Calculated properties

Formula  Symmetry  System  Method  Remark  Result
Cs₂Pt₃Ge₃  Cmcm  -  r²SCAN  -  cell volume per atom 27.2 Å3/atom
GeSiO4  P3121  interstitial H  derived from HSE06, and from the study of a defect (r²SCAN, against HSE06's band edges)  -  energy of formation of singly positively charged hydrogen with the Fermi energy at the hydrogen donor level 2.37 eV
Co21Cu6Al25Ge2  Cmmm  -  r²SCAN  the magnetic order is undecided  largest local moment 0.77 μ_B; J_s 0.00 T; magnitude of the spin polarization at the Fermi level 0.00 %
LaSc₂O₄  Cmcm  (1 3 0) slab  r²SCAN  -  r2SCAN E_ads(CH₄, molecular) -0.19 eV